Simulation summary

LaNb7O12 in P2_1/c, neutral v_Nb center
functional: DFT (r2SCAN)
change of the net moment by a vacancy: 1 μB